Simulation summary

Q: What does DFT (r2SCAN) give for a Pt-on-Si substitution (PtSi) in beta-Si3N4 (space group P6_3/m, #176) (remark: the spin is unsure)?
A: The unpaired electrons (charge +2) is 0.0, the unpaired electrons (charge +1) is 1, the unpaired electrons (charge -3) is 1, the unpaired electrons (charge -4) is 0.0, the local moment on the Pt atom (charge +1, in its PAW sphere) is 0.38 μB and the local moment on the Pt atom (charge -3, in its PAW sphere) is 0.48 μB.

Task: estimate the DFT (r2SCAN) result for InAs (F-43m) with O on 3.7% of the As sites (6.6×10²⁰ cm⁻³) (periodic array of neutral dopants, at the undoped r2SCAN+rVV10 lattice, no spin-orbit coupling) (remark: not checked against measurements; its carriers are neither clearly free nor bound).
Answer: shift of the valence band edge on doping (aligned at the host's cores) -0.060 eV, spectral weight kept by the valence band edge 91 % and share of the valence band edge on O 0.9 %

Q: What does r2SCAN+rVV10//rev-vdW-DF2 give for the elementary step AlF3* + * → AlF2* + F* on Ir(111) (remark: the same calculation in rev-vdW-DF2 missed its lab check)?
A: The activation barrier from the adsorbed reactant is 1.14 eV and the energy of the transition state relative to the gas-phase reactant is -0.55 eV.

Q: What does HSE06-D3(BJ)//r2SCAN+rVV10 with a CCSD(T) cluster correction give for the etch step (*Si)2(*SiF)Si• + HCl(g) → (*Si)2(*SiF)SiCl + H(g) (the dangling bond taking Cl from HCl) on fluorine-passivated Si(100)-2×1 surface with one fluorine atom on each dimer atom (1.18 nm² surface cell) (remark: this method missed its lab check on barriers; semilocal DFT tends to lower or remove radicals' barriers)?
A: The activation barrier (from the adsorbed state) is 1.19 eV, the transition-state energy (relative to the separated reactants) is 0.92 eV, the reverse barrier (from the adsorbed products) is 0.49 eV and the overall barrier (largest rise from any state to a later one, desorption included) is 1.19 eV.

Task: estimate the PBEsol + Boltzmann transport with a constant relaxation time result for 1T-Ta2CS2 (space group P-3m1, #164) (at the r2SCAN equilibrium geometry) (remark: the same calculation in r2SCAN missed its lab check on Hall coefficients for a constant mean free path; without dispersion, so weakly bound layers or chains may lie too far apart; the mean Hall coefficient's sign depends on the scattering that is assumed; so anisotropic that a polycrystal's value can lie far from the mean; numerically unsure, as it hardly conducts in one direction).
Answer: ordinary weak-field Hall coefficient at 295 K (negative if electron-like) (field along a) -0.001 ×10⁻¹⁰ m³/C, ordinary weak-field Hall coefficient at 295 K (negative if electron-like) (field along c) -3.04 ×10⁻¹⁰ m³/C and ordinary weak-field Hall coefficient at 295 K (negative if electron-like) (averaged over directions) -1.02 ×10⁻¹⁰ m³/C

Task: estimate the DFT (r2SCAN) result for an O atom (bonded to 1 In, 1 Ga and 2 Zn; to 1 In, 1 Ga and 1 Zn without the defect; 2.50 Å from the defect) at an O vacancy holding two H (charge 0; as two H on metals; the missing O was bonded to 1 In, 1 Ga and 1 Zn; nearest metals Zn at 1.5 Å, Ga at 2.0 Å, In at 2.2 Å, Ga at 2.8 Å and Zn at 3.7 Å) in In-Ga-Zn oxide (amorphous, 2:1:1 metal atomic ratio) (remark: such values missed their lab check; a learned potential made the glass).
Answer: quadrupole coupling C_Q of ¹⁷O -2.99 MHz and field-gradient asymmetry η 0.80

Q: What does PBE0-D3(BJ)/SMD//B3LYP-D4 give for water-induced Ge–Sn bond scission in aqueous Ge(OH)3-SnH3 (a molecular model of GeSn) (model with 3 extra explicit waters, reacting associatively in pure water) (remark: this method missed its lab check; in ωB97M-V/SMD it lies below a neighboring minimum, so is no barrier from that side)?
A: The Gibbs energy of the first transition state relative to the separated reactants (Ge-O forms and 2 H transfers, 25 °C) is 80.9 kJ/mol.

Task: estimate the DFT (r2SCAN) result for an O atom (bonded to 1 Ga and 3 Zn; 2.75 Å from the defect) at an O vacancy holding one H (charge -1; as H on metal; the missing O was bonded to 1 Ga and 3 Zn; nearest metals Ga at 1.5 Å, Zn at 1.7 Å, Zn at 1.8 Å, Zn at 2.0 Å and Ga at 3.3 Å) in amorphous Ga-Zn oxide (Ga:Zn = 1:1) (remark: such values missed their lab check; a learned potential made the glass; metals trap two of the electrons, and in HSE06 such forms are almost never as stable as charge +1).
Answer: quadrupole coupling C_Q of ¹⁷O 2.16 MHz and field-gradient asymmetry η 0.55